Simulation summary

compound; symmetry; system; method; remark; result
SiH2 adsorption on Si(100)-2×1 with a single H on each atom of every dimer; -; coverage 0.85 per nm², reacted: its Si on 2 Si, inserted into a surface bond, and in the surface 1 Si-Si bond opened; RPBE-D3//r²SCAN+rVV10; "not checked against measurements; other products may be lower"; reactive adsorption energy from the gas (negative if exothermic) -2.94 eV
amorphous phase of In-Ga-Zn-O with 1:1:2 cation stoichiometry; -; "O atom (bonded to 2 In, 1 Ga and 1 Zn; 3.72 Å from the defect) at interstitial H (charge +1; as a hydroxyl; nearest metals Zn at 2.3 Å, In at 2.5 Å, Zn at 2.6 Å, In at 2.7 Å and Zn at 3.2 Å)"; HSE06 on r²SCAN geometries; "such values missed their lab check; a learned potential made the glass"; quadrupole coupling C_Q of ¹⁷O 2.91 MHz
NH2 on the hydroxylated (-111) facet of monoclinic-phase ZrO2 bearing 4.5 bridging OH nm⁻²; -; coverage 0.75 × 10¹⁴ cm⁻², molecular state; rev-vdW-DF2//r²SCAN+rVV10; not checked against measurements; adsorption energy (negative if bound) -1.07 eV
a-InGaZnO4 functionalized with OH at 6.9 groups/nm²; -; "O atom (in C2H6GaO; bonded to H and Ga, and to Ga of the surface) of the adsorbed product of the step O-GaEt2* + H2O → O-GaEt(OH)* + C2H6 (earlier: GaEt3 binds at O-H and loses Et as C2H6), surface coverage 0.86 nm⁻²"; r²SCAN ΔSCF on r²SCAN+rVV10 geometries; "its lab check passed, but had no case like this; one small patch, and a learned potential made the glass; the surface is metastable, as it has a lower form; the product may have lower forms"; "core-level O 1s binding energy (from the vacuum level of the adsorbate-free surface, calibrated to one measured line) 537.67 eV; core-level O 1s binding-energy shift (relative to the substrate's own line) 3.12 eV; initial-state part of the O 1s shift (relative to the substrate's own line) 1.52 eV; final-state (screening) part of the O 1s shift (relative to the substrate's own line) 1.60 eV"
substitutional Ni (on Ti) at the (011) twin interface in Strukturbericht C54 TiSi2; -; 3.53 solute atoms nm⁻², cell setting with a shortest and c longest; r2SCAN meta-GGA; -; "shortest Ni-Si distance 2.45 Å; expansion normal to the boundary, relative to the clean one -0.08 Å"
vapor-phase ligand metathesis of PtCl2(CO)2 with AlH(CH3)2 giving PtHCl(CO)2 and Al(CH3)2Cl; -; -; ωB97M-V//ωB97X-D3(BJ); not checked against measurements; "reaction enthalpy at 298 K -154.3 kJ/mol; Gibbs energy of reaction at 100 °C and 1 bar -159.5 kJ/mol; Gibbs energy of reaction at 200 °C and 1 bar -160.9 kJ/mol; Gibbs energy of reaction at 300 °C and 1 bar -162.2 kJ/mol; Gibbs energy of reaction at 400 °C and 1 bar -163.5 kJ/mol"
gaseous SiEt(NMe2); -; name: (dimethylamido)(ethyl)silicon; ωB97X-D3(BJ); -; "Hirshfeld charge on the Si atom 0.16 e; Hirshfeld charge on the ethyl ligand -0.11 e; Hirshfeld charge on the dimethylamido ligand -0.04 e"
hydroxylated (101) face of α-cristobalite (SiO2) bearing 4.9 Q³ silanols per nm²; -; etch step (*O)3Si(OCH3) + HCl(g) → (*O)2SiCl(OCH3) + *OH (HCl breaking the Si-O back bond), simulation cell of 1.63 nm²; HSE06-D3(BJ)//r²SCAN+rVV10 with a CCSD(T) cluster correction; not checked against measurements; "adsorption energy before reaction (negative if bound) -0.35 eV; reaction energy (from the separated reactants to the product) 0.95 eV"
[Cd(C3H4N2)(H2O)5]2+ = [Cd(C3H3N2)(H2O)5]+ + H+ (aqueous); -; ligand, in any protonation state: pyrazole; ωB97M-V/C-PCM//B3LYP-D4 with no outer waters and a literature proton hydration energy; the same calculation in ωB97M-V/SMD missed its lab check; pKa at 25 °C 6.6
the gas-phase ion-pair formation e⁻ + MnI(CO)5 → MnI(CO)4⁻ + CO⁺ + e⁻; -; -; r²SCAN-D4//ωB97X-D3(BJ); not checked against measurements; thermochemical threshold energy at 0 K 12.52 eV
polar o-phase (Pca21) HfO2 (101) film with 6 layers of metal ions and vacuum on both sides; -; c as the polar axis, uptake of 3 H2O per surface plus transfer of 1 H⁺ from the positive to the negative surface, cell area 36 Å²; HSE06 on r²SCAN+rVV10 geometries; "not checked against measurements; sensitive to the arrangement of H"; "vacuum level at the polarization's positive face minus that at its negative face -0.13 eV; change in ionisation energy from the bare film (from the bulk band edge, mean of both faces) -1.25 eV"
clean Si(001) 2×1; -; reaction AsH2C(CH3)3(g) → AsHC(CH3)3* + H* (dissociative adsorption) at the two atoms of one dimer (bare Ge and bare Ge), A = 2.36 nm² per surface cell; r²SCAN+rVV10; -; "length of the new As-Ge bond in the product 2.44 Å; length of the new H-Ge bond in the product 1.54 Å"
Mo(110) (clean surface); -; "reaction AcOH → C2H3O2* + H* (by C-H scission; AcOH = acetic acid), A = 1.12 nm² per cell"; optB88-vdW//r²SCAN+rVV10; "r2SCAN+rVV10 missed its lab check on barriers; the adsorbed molecule has a nearly broken bond"; activation barrier (from the adsorbed state) 0.79 eV
the reaction cyclo[C(CHCH3)CCHCHCH]* → cyclo[C(CHCH2)CCHCHCH]* + H* on Ru(10-15); -; -; optB88-vdW//rev-vdW-DF2; the same calculation in rev-vdW-DF2 missed its lab check; activation barrier from the adsorbed reactant 0.41 eV
H-covered AlN(0001); -; "reaction Mg(C5H5)2(g) + H* → MgC5H5* + C5H6(g) (exchange with a surface group; the molecule's C atom bonds to the surface group's H atom, and the rest of the molecule stays on the surface) at a surface Al atom, H on three top atoms in four, 1.00 nm² cell"; rev-vdW-DF2//r²SCAN+rVV10; not checked against measurements; adsorption energy before reaction (negative if bound) -1.57 eV
w-GaN:La with La at 8.33% of cation sites; -; (0001) thin film, in-plane biaxial strain -1%, one Ga44La4N48 quasirandom supercell, homogeneous ferroelectric switching along the path through the planar h-BN-like configuration; DFT (PBEsol); "the same calculation in r2SCAN+rVV10 missed its lab check; real films switch at far lower fields"; "intrinsic coercive field from the path's steepest slope (forward) 43.8 MV/cm; intrinsic coercive field from the path's steepest slope (backward) 44.7 MV/cm"
bare Pt(111); -; "tricarbonyl(trimethylenemethane)ruthenium adsorbed on a full inhibitor layer of butanethiol (bound by BuSH → C4H9S* + ½ H2; 5.4 per nm²), 1.67 nm² cell, gas at 10 Pa"; transition-state theory on r²SCAN+rVV10; "not checked against measurements; with estimated vibrations"; log10 of the equilibrium fractional coverage by the intact molecule, ignoring reactions (250 °C) -10.3
regular Si-N bond near the interface of nitrided SiO2 on 4H-SiC(11-20); -; 0.8 Å into the 4H-SiC from interface 1, total charge 0, reaction: Si-N + H2 → Si-H + H-N; RPBE + transition-state theory with a kT/h prefactor; "one path at one site in one model; not checked against measurements"; "log10 of the zero-point-corrected forward rate per second (at 125 °C) -14.2; log10 of the zero-point-corrected forward rate per second (at 400 °C) -2.9; log10 of the zero-point-corrected reverse rate per second (at 125 °C) 5.0; log10 of the zero-point-corrected reverse rate per second (at 400 °C) 8.5"
the gas-phase reaction [GaCl2I]2 → 2 GaCl2I; -; -; a collision-limit estimate on r²SCAN-D4//PBE0-D3(BJ); not checked against measurements; "log10 of an upper bound on the high-pressure rate constant in s⁻¹ (200 °C) 9.0; log10 of an upper bound on the high-pressure rate constant in s⁻¹ (300 °C) 10.8; log10 of an upper bound on the high-pressure rate constant in s⁻¹ (400 °C) 12.1"
Pt2B; P63/mmc; r2SCAN structure; HSE06 + Boltzmann transport with a constant mean free path; "not checked against measurements; the lattice has imaginary phonons at 295 K in one or more functionals"; "transverse orbital magnetoresistance Δρ/ρ (averaged over three axes, with field times mean free path at 100 T nm) 0.79 %; transverse orbital magnetoresistance Δρ/ρ (averaged over three axes, with field times mean free path at 1000 T nm) 26 %; longitudinal orbital magnetoresistance Δρ/ρ (averaged over three axes, with field times mean free path at 100 T nm) 0.28 %; longitudinal orbital magnetoresistance Δρ/ρ (averaged over three axes, with field times mean free path at 1000 T nm) 7.5 %"
amorphous In2O3 (a-In2O3); -; "O atom (of a hydroxyl; neighbours In at 2.18 Å (which has 5 O), In at 2.19 Å (5 O), In at 2.29 Å (7 O); H at 1.001 Å; 1.0 Å from the defect) at interstitial H (charge +1; as a hydroxyl; nearest metals In at 2.5 Å, In at 2.5 Å, In at 2.7 Å, In at 2.8 Å and In at 2.9 Å), broadening of 1 eV, energy axis shifted so the ZnO peak matches experiment"; LAK with a full core hole on r²SCAN geometries; "not checked against measurements; a learned potential made the glass"; "peak cross-section of the O K-edge absorption (1st of 2 peaks) 0.83 Mb; peak cross-section of the O K-edge absorption (2nd of 2 peaks) 1.22 Mb"
the gas-phase dissociative electron attachment e⁻ + MoHCl4 → MoHCl3⁻ + Cl; -; -; ωB97M-V//ωB97X-D3(BJ); not checked against measurements; thermochemical threshold energy at 0 K -0.39 eV
SiMe2Cl2 adsorbed on bare Ir(111); -; coverage 0.98 per nm², reacted: split into SiC2H6Cl (on Ir) and Cl (on Ir), 1 Si-Cl bond opened; r²SCAN+rVV10; "this method missed its lab check; other products may be lower"; reactive adsorption energy from the gas (negative if exothermic) -1.90 eV
elemental tantalum; P4_2/mnm; Ru interstitial; RPBE on r²SCAN geometries; not checked against measurements; solution energy (against bulk Ru) 2.01 eV